Computed values

cubic calcium chloride (space group Fm3̄m) | r²SCAN+D3(BJ) (remark: doubtful: it includes the strain energy of another functional's geometry) | total energy with respect to the Pnnm structure: 31.00 meV/atom